Calculated properties

At the r2SCAN+rVV10 level, a Hf atom (bonded to 4 O, and to Mo of the surface) of intact adsorbed Hf(OEt)4 on clean Mo(110) surface (adsorbate coverage of 0.65 per nm²) shows a shortest Hf-O bond distance of 1.92 Å, a d_max(Hf–O) of 2.14 Å, a length of the Hf-Mo bond to the substrate of 2.79 Å and a z − z(top heavy atom of the adsorbate-free surface) of 2.4 Å.
According to LC-ωPBE, V_O near the SiO2/GaN interface on the polar faces of GaN (6.1 Å into the amorphous SiO2 from interface 1, the Ga face, (0001), of GaN against SiO2, total charge 0, reaction: Si-Si + a free H atom → Si• + H-Si, or a bridge of H) (remark: one path at one site in one model; not checked against measurements) has an activation energy of the reverse reaction of 2.13 eV.
At the r2SCAN with HSE06 band edges level, interstitial Ta (Ta_i) in diamond-cubic Ge (Fd-3m, No. 227) (under the most favourable growth conditions for the dopant, Δμ_Ta = -0.67 eV relative to the elemental phase) (remark: an unsure finite-size correction; a lower state may be missing; not checked against measurements) shows a defect formation energy of the -1 charge state for EF at the valence band edge of 5.89 eV.
At the HSE06 level, a Zr substitutional (Zr_C) in C (Fd-3m, No. 227) (charge +1, spin 1/2, about Cs symmetry, nucleus: C with 4 C at 1.51 to 1.54 Å, 3.61 Å from the atom with the most spin, mean of 2 alike) shows a smallest-magnitude principal component of the carbon-13 HFC tensor of 5.84 MHz, an A(¹³C) principal value (second largest in magnitude) of 6.04 MHz, a ¹³C hyperfine tensor eigenvalue with the largest absolute value of 10.2 MHz and a core contribution to A_iso(¹³C) of -1.08 MHz.
According to r2SCAN+rVV10, the band of the rock of CH3 bonded to N (mixed with the antisymmetric N-C stretch of CH3 bonded to N; the lower in wavenumber of 2 such; 12 modes per cell) at the reacting site after the step Hf(NMe2)4 → Hf(NMe2)3* + NMe2* on bare AlN(10-10) (0.9 nm² cell) (remark: not checked against measurements; the product may have lower forms) has an IR intensity per cell from the dynamic dipole normal to the surface of 4.2 km/mol.
At the DD-RSH-CAM level, interstitial Mo in Zn4SeS3 (P-43m) (an ordered alloy) (remark: a lower state may be missing; this method missed its lab check on levels) shows a FWHM at 300 K of the luminescence from hole capture by a centre of charge +1 of 0.31 eV.
According to transition-state theory with Eckart tunneling on ωB97M-V//ωB97X-D3(BJ), the gas-phase reaction Ir(Me-amd)(CO)2 + H → Ir(CH3NC(CH3)NCH2)(CO)2 + H2 (Me-amd: N,N'-dimethylacetamidinate) (remark: not checked against measurements) has a decadic logarithm of the reaction rate constant in cm³ per molecule per second at 100 °C in the high-pressure limit of -12.8, a decadic logarithm of the reaction rate constant in cm³ per molecule per second at 200 °C in the high-pressure limit of -12.4, a decadic logarithm of the reaction rate constant in cm³ per molecule per second at 300 °C in the high-pressure limit of -12.1 and a decadic logarithm of the reaction rate constant in cm³ per molecule per second at 400 °C in the high-pressure limit of -11.8.
At the TASK on r2SCAN+rVV10 geometries level, the short-circuited TaN(111)/Pca2_1-Hf0.5Zr0.5O2(001)/TaN(111) heterostructure with each electrode terminated by its Ta plane (8 cation planes thick, ordered alloy, rock-salt TaN strained to fit the film, abrupt single-domain model, polarization counted from cubic fluorite, with 1 O removed for each outermost cation at its top interface, at the bottom electrode) (remark: the same calculation in r2SCAN+rVV10 missed its lab check; an electrode reconstructed; includes any change in the interface's bonding) shows a change in electron barrier height on polarisation reversal (pointing away from the electrode minus towards it) of -0.98 eV.
At the G0W0@ωB97X-D3(BJ)//ωB97X-D3(BJ) level, gaseous TiCl3(NMe2) (name: trichloro(dimethylamido)titanium) (remark: not checked against measurements) shows an electron binding energy of occupied level 13, numbered downward from the highest with degenerate levels taken together of 16.8 eV, an electron binding energy of occupied level 14, numbered downward from the highest with degenerate levels taken together of 20.9 eV, an electron binding energy of occupied level 15, numbered downward from the highest with degenerate levels taken together of 23.9 eV, an electron binding energy of occupied level 16, numbered downward from the highest with degenerate levels taken together of 24.3 eV and an electron binding energy of occupied level 17, numbered downward from the highest with degenerate levels taken together of 28.3 eV.
According to r2SCAN+rVV10, a B atom (bonded to 4 H, and to Si of the surface) of intact adsorbed BH3 on Si0.5Ge0.5(100)-(2×1):H with one H per dimer atom (adsorbate coverage of 0.82 per nm²) (remark: one random arrangement of the alloy) has a shortest B-H bond distance of 1.20 Å, a d_max(B–H) of 1.31 Å, a length of the B-Si bond to the substrate of 2.23 Å and a z − z(top heavy atom of the adsorbate-free surface) of 1.6 Å.
According to HSE06 ΔSCF on r2SCAN+rVV10 geometries, an N atom (bonded to 2 C and Zr; one of 3 alike) of intact adsorbed Zr(NMe2)4 on low-cristobalite SiO2(101) with surface fluorine at an areal density of 4.9 nm⁻² (adsorbate coverage of 0.61 per nm²) (remark: its lab check passed, but had no case like this; at best metastable, as a reacted form is lower) has a N 1s binding energy (referenced to the vacuum level of the adsorbate-free surface, calibrated to one measured line) of 403.58 eV.
At the PBEsol ΔSCF on r2SCAN+rVV10 geometries level, a surface Co atom (bonded to 7 Si, and to Ni of the adsorbate; 0.5 Å below the adsorbate-free surface's top heavy atom) beside intact adsorbed NiCp2 on adsorbate-free CoSi2(111) cut to expose an intact Si-Co-Si sandwich layer (adsorbate coverage of 0.91 per nm²) (remark: its lab check passed, but had no case like this; partly dissociated, with a bond stretched by over 18%) shows a ΔBE(Co 2p3/2) vs. the substrate peak of -0.27 eV.
According to PBE0-D3(BJ)/SMD//B3LYP-D4, the cleavage of the Zr–O bond of the zirconium silicate cluster model ZrF3-OSi(OH)3 by HF2⁻ in water (1 M etchant, 3 more waters treated explicitly, bond from the metal to the incoming group forms first) (remark: this method missed its lab check; in ωB97M-V/SMD it lies below a neighboring minimum, so is no barrier from that side; includes the metal's uptake of water; the metal may hold too few waters; forms with a further bridge, which can be much lower, were left out) has a ΔG(TS3, H transfer) vs. separated reactants at 25 °C of -109.2 kJ/mol.
At the ωB97M-V//ωB97X-D3(BJ) level, gaseous Cr(C6H6)(CO)3 (name: (benzene)tricarbonylchromium) (remark: not checked against measurements; the double hybrid and the other functionals disagree; the ion is at best metastable; a dipole-bound anion wouldn't show in this basis) shows an electron affinity (adiabatic) of 0.00 eV.
At the r²SCAN level, an In atom (bonded to 6 O; to 5 O without the defect; 2.61 Å from the defect) at an O vacancy holding two H (charge 0; as two H on metals; the missing O was bonded to 4 In; nearest metals In at 1.7 Å, In at 2.4 Å, In at 2.4 Å, In at 2.8 Å and Zn at 3.7 Å) in a-InZnO (In:Zn = 2:1) (remark: not checked against measurements; a learned potential made the glass; includes a lasting rearrangement of the glass; with the core hole its sign may differ) shows an initial-state In 1s core-level shift (CLS) from the mean In binding energy in the defect-free film of 0.38 eV and an initial-state indium 1s core-electron binding energy minus that of the same atom without the defect of 0.41 eV.
At the r2SCAN+rVV10 level, a Si atom (bonded to 3 C and N) of intact adsorbed SiMe3(NMe2) on pristine (10-10) facet of β-phase Si3N4 (adsorbate coverage of 0.76 per nm²) (remark: a bond of the surface opens) shows a shortest Si-C bond distance of 1.84 Å, a d_max(Si–C) of 1.87 Å, a d(Si–N) of 1.90 Å and a z − z(top heavy atom of the adsorbate-free surface) of 3.3 Å.
At the DD-r2SCAN level, Fe on B's site in cubic BAs (F-43m) (net spin 5 μB at charge 0 and 4 μB at charge -1) (remark: the spin is unsure) shows a generalized coordinate change ΔQ, charge states 0/-1 of 0.58 amu^½ Å and a max. atomic displacement, 0/-1 of 0.02 Å.
At the HSE06 level, Rh replacing Ge (Rh_Ge) in rutile GeO2 (P42/mnm, No. 136) (charge 0, spin 1/2, about D2h symmetry, nucleus: Ge with 6 O at 1.86 to 1.92 Å, 2.9 Å from the atom with the most spin, mean of 2 alike) (remark: the isotropic part lacks core polarization) shows a ⁷³Ge hyperfine principal value A1 (ordered by increasing magnitude) of 1.82 MHz, a germanium-73 hyperfine tensor eigenvalue with the middle absolute value of 2.02 MHz and a germanium-73 hyperfine interaction along the principal axis of strongest coupling of 2.07 MHz.
At the r2SCAN+rVV10 level, WSe2 (P63/mmc, No. 194) (2H, (0001)[2-1-10] shear, all other stress components relaxed) shows a ΔV/V0 at shear strain γ = 8.8% of 1.5 % and a ΔV/V0 at shear strain γ = 10.5% of 1.8 %.
At the RPBE//r2SCAN+rVV10 level, the removal of one surface atom as CF4(g) on H-covered 4H-SiC(000-1) face (H:C = 1:1 in the top layer) after 9.2 H per nm² are replaced by F (periodic surface cell, 0.98 nm² in area) (remark: not checked against measurements; a rebuilt layer, which a real surface needn't reach; an upper bound; on the hexagonally stacked one of this polytype's two terraces; this coverage is unstable against its neighbours, or a lower structure was missed) shows a removal energy at the easiest site found, with any ligands taken from the surface of 12.00 eV.
According to r²SCAN, an O atom (bonded to 1 In, 1 Ga and 2 Zn; 2.83 Å from the defect) at an O vacancy (charge +2; the missing O was bonded to 2 In and 1 Ga; nearest metals In at 2.2 Å, Ga at 2.8 Å, In at 3.0 Å, Zn at 3.2 Å and Ga at 3.3 Å) in amorphous In-Ga-Zn oxide (In:Ga:Zn = 1:3:2) (remark: such values missed their lab check; a learned potential made the glass) has a ¹⁷O C_Q of 1.56 MHz and an asymmetry ηQ of the quadrupole coupling tensor of 0.27.
At the RPBE on r2SCAN+rVV10 geometries level, one K atom on free-standing monolayer 1H-MoS2 with O in place of both S atoms of one column (remark: the same calculation in r2SCAN+rVV10 missed its lab check) shows an E_bind at the most favourable binding site, free-atom reference, positive when bound of 1.59 eV, an energy at the top of the pass-through barrier, relative to the atom far from the sheet of 8.16 eV, an energy at the most stable site relative to an adatom on the pristine sheet of -0.37 eV and a transition-state energy for passing through the sheet, relative to an adatom on the pristine sheet of 9.38 eV.
At the HSE06 level, Si on Hf's site near the interface of monoclinic HfO2(001) on amorphous SiO2 (d = 3.9 Å from interface 1 into the monoclinic HfO2 layer, site with 7 O nearest neighbours) (remark: one site in one model; includes a wider rearrangement of the stack; involves a charge at which the stack's own anions bond to each other; this method missed its lab check; includes rebonding) shows an offset ΔQ of the potential energy minima in the configuration coordinate diagram, +2/0 of 13.8 amu^½ Å.
According to r2SCAN+rVV10, cation–anion codoped Pca2₁ HfO2 (Al on 3.12% of cation sites, H on 1.56% of anion sites) (fully relaxed, one Hf31AlO63H SQS, uniform shift-across (SA) switching path through Pbcm, O passing through the cation planes) has a mean anion–cation relative displacement of 0.709 Å and an effective charge of an anion over its travel of -2.04 e.